Simulation summary

r2SCAN predicts that B3 Be1 Mn4 (Imm2, no. 44) has a V/N of 8.8 Å³ per atom.